[MS2] Pt2GeSi [P21/m], -1.5% biaxial strain in the (010) plane: density of states within about 0.2 eV of the Fermi level = 0.238 states/eV per atom
[LDA (VWN)] rutile WO2 [P42/mnm]: density of states within about 0.2 eV of the Fermi level = 0.310 states/eV per atom